Simulation summary

1. Pt5NiPdSi2 [I-4m2]: vdW-DF2 density of states within about 0.2 eV of the Fermi level 0.662 states/eV per atom
2. NaAlAs [C2/m]: DFT-LDA volume 21.1 Å³/atom
3. C5FeS5 [C2/c]: rVV10 mean electron mass 2.92 m_e
4. HfPt2Se5Te [Cm]: r²SCAN+rVV10 energy of formation -0.71 eV/atom
5. C20H16Br4InS8Se8 [P-1], P = 1 GPa: HSE06+D3(BJ) computed band gap 0.00 eV
6. Nb3Mo3PbGe [R3]: DFT (r2SCAN) bulk modulus 204 GPa
7. CaAuZn2Ga [I4mm]: DFT (PBEsol) lowest optical phonon at the zone centre (negative if imaginary) 67.70 cm⁻¹
8. TaPd7 [I4/mmm], -1.5% biaxial strain in the (110) plane: EAM (force field) volume 15.0 Å³/atom
9. ordered Hf0.75Zr0.25O2 [Amm2], +2% (001) biaxial strain: DFT (PBEsol) (remark: without LO-TO splitting) top optical phonon 644 cm-1
10. D03 Mn3Ga, +3% (111) biaxial strain: DFT-LDA volume 11.6 Å³/atom
11. MgCd2Zn3S6 [P3m1], -1% biaxial strain in the (11-20) plane: DFT (PBEsol) mean electron mass 0.16 m_e
12. Hf3Cr2In3 [Immm], ferromagnetic (110) sheets with alternating magnetization: DFT (PBEsol) net moment 0.00 μB/atom